Crystal & Space group & Theory & Remark & Bulk modulus [GPa] & experiment \\
\hline
TiSi$_3$C$_4$ & P3m1, No. 156 & DFT-PBEsol & - & 205 & - \\
Au$_2$Ag & Immm, No. 71 & DFT-PBEsol & - & 156 & - \\
ordered MoAs$_{0.5}$P$_{0.5}$ & Imm2, No. 44 & SevenNet-0 (machine-learned potential) & - & 165 & - \\
GaP (gallium(III) phosphide) & Cmc2$_1$, No. 36 & DFT-PBEsol & - & 84 & GaP (zincblende, F-43m): bulk modulus = 87.4 GPa (EXAFS) \\
ZrTi4VN6 & P3m1 & PET-OMAD-S (machine-learned potential) & - & 270 & - \\
Pb$_5$C$_4$Ge & I$\bar{4}$, No. 82 & PET-MAD-S 1.6 (machine-learned potential) & - & 71 & - \\
MgY2ScN & P4/mmm & DFT-PBEsol & - & 82 & - \\
AlVO$_4$ (aluminium vanadate) & Fd$\bar{3}$m, No. 227 & DFT-HSE06 & - & 208 & - \\
In$_4$GaP$_3$As$_2$ & R3m, No. 160 & DFT-PBEsol & - & 64 & - \\
TaMoRu4Pt2 & I4/mmm & optPBE-vdW & - & 280 & - \\
SrYAuSTe$_2$ & Cmcm, No. 63 & PET-OMAD-S+D3(BJ) (machine-learned potential) & - & 57 & - \\
ZnCuAl & Ama2, No. 40 & PET-MAD-S 1.6 (machine-learned potential) & doubtful: it relaxed to a cell whose proportions differ from the given one's by over 8% & 102 & - \\
NbVPt2 & P4/mmm & PET-OMat-S (machine-learned potential) & - & 227 & - \\
MoSnPt2Se8 & P2/m & rVV10 & - & 46 & - \\
HfTi2N2 & Immm & PET-MAD-S 1.6 (machine-learned potential) & - & 192 & - \\
CdHg$_5$Se$_2$Te$_4$ & C2, No. 5 & DFT-PBEsol & - & 45 & - \\